According to HSE06 on r2SCAN+rVV10 geometries, tetragonal (P42/nmc) HfO2 doped with 12.5 at.% Ti (cation basis) (clamped to the polar phase's (001) plane at -2% biaxial strain, in its own lowest orientation, one quasi-random Hf28Ti4O64 cell) (remark: not checked against measurements; the tetragonal cell is distorted, and is tetragonal only on average) has a calculated band gap (counting any defect levels) of 5.01 eV.
According to harmonic transition-state theory on rev-vdW-DF2, the reaction Ni(tmeda)Cl2* → NiCl2* + tmeda* on Al-terminated Ni2Al3(10-11) (tmeda: tetramethylethylenediamine) (remark: this method missed its lab check on barriers; it probably has a faster way to split; no saddle, and the path may rise further) has a log10 of the forward rate constant in s⁻¹ (200 °C) of 9.1, a log10 of the forward rate constant in s⁻¹ (300 °C) of 9.8, a log10 of the forward rate constant in s⁻¹ (400 °C) of 10.2, a log10 of the backward rate constant in s⁻¹ (300 °C, per site at unit coverages) of 8.0 and a log10 of the reaction probability per collision from the gas (300 °C) of 0.0.
According to HSE06, interstitial H at the (011) twin boundary in monoclinic HfO2 (charge +1, one solute atom per 1.13 nm²) (remark: not checked against measurements; no finite-size charge correction; the two grains differ in potential) has a segregation energy from an interstitial site in bulk HfO2 (negative if bound) (most stable site) of -0.37 eV.
According to LAK on r2SCAN geometries, an O atom (bonded to 1 In and 2 Ga at 1.88 to 2.10 Å) in amorphous In-Ga oxide (In:Ga = 1:5) (defect-free, quenched sample 3) (remark: such values missed their lab check; a learned potential made the glass) has a quadrupole coupling C_Q of ¹⁷O of 6.39 MHz.
At the r2SCAN + harmonic transition-state theory level, a Ge dangling bond (backed by two Ge and one Si) near the interface of SiO2 on relaxed Si0.25Ge0.75(001) (0.5 Å into the Si0.25Ge0.75 from interface 2, total charge 0, reaction: Ge• + HF → Ge-F + H) (remark: one path at one site in one model; the released atom ends up bonded, not free; only H's modes are counted, with one too many at the saddle; no tunnelling; not checked against measurements) shows a kinetic isotope effect on the forward rate, hydrogen over deuterium (at 125 °C) of 1.7, a kinetic isotope effect on the forward rate, hydrogen over deuterium (at 400 °C) of 1.3, a kinetic isotope effect on the reverse rate, hydrogen over deuterium (at 125 °C) of 0.8 and a kinetic isotope effect on the reverse rate, hydrogen over deuterium (at 400 °C) of 0.9.
At the optB86b-vdW on r2SCAN geometries level, In on C's site in Ti2AlC in P63/mmc (remark: not checked against measurements) shows a solution energy (against bulk In and diamond) of 7.63 eV.
According to LAK ΔSCF on r2SCAN geometries, an In atom (neighbours O at 2.11, 2.11, 2.12, 2.14, 2.20 and 2.38 Å; nearest metal Zn at 3.03 Å) in a-InGaZnO (In:Ga:Zn = 1:2:1) (defect-free, quenched sample 7) (remark: not checked against measurements; a learned potential made the glass) has a core-level In 3d binding-energy shift (relative to its element's mean in the defect-free film) of -0.40 eV.
At the PBEsol on r2SCAN+rVV10 geometries level, a Hf0.5Zr0.5O2(001) thin-film capacitor (monoclinic P21/c phase, Rh(110) electrodes, short-circuited) (8 cation planes thick, ordered alloy, clamped to the polar phase's lattice, twofold axis a along the polar phase's long axis, fcc Rh strained to fit the film, abrupt single-domain model) (remark: not checked against measurements) shows an energy relative to the same capacitor with a polar film of -48 meV per formula unit and a part of the energy relative to the polar capacitor that comes from the two interfaces and the field of 0.01 J/m².
According to ωB97X-D3(BJ), the product complex of the gas-phase ligand exchange WBr5 + AlI3 → WBr4I + AlBrI2 (doublet) has an entropy at 298 K and 1 bar relative to the separated reactants of -192.9 J/(mol K), a Br-Al distance (additional bond between the two reactants) of 2.39 Å, a Br-Al Mayer bond order (additional bond between the two reactants) of 0.73, a total Hirshfeld charge on the first reactant's atoms of 0.10 e and a net spin population on the first reactant's atoms of 0.89.
At the HSE06 on r2SCAN+rVV10 geometries level, Ba-doped polar orthorhombic Hf0.5Zr0.5O2 (Pca2₁) with Ba on 3.12% of cation sites and charge-compensating vacancies on 1.56% of O sites (clamped to the polar phase's (001) plane at +3% biaxial strain, in its own lowest orientation, one quasi-random Zr16Hf15BaO63 cell) (remark: not checked against measurements) shows an energy relative to the polar Pca21 film of -24.6 meV per formula unit.
According to PBE0-D3(BJ)//ωB97X-D3(BJ), the gas-phase reaction Hf(CH3O)3(OH) + H2O → Hf(CH3O)2(OH)2 + CH3OH (remark: the same calculation in ωB97M-V missed its lab check on activation energies; the saddle lies below the separated products) has an activation enthalpy at 298 K (from separated reactants, singlet path) of -17.7 kJ/mol.
According to rev-vdW-DF2, the MoSi2(110) surface step SiH2I2(a) → SiH2I(a) + I(a) (tetragonal phase, Mo/Si-terminated) (remark: not checked against measurements) has a reaction energy (each species adsorbed separately) of -0.01 eV.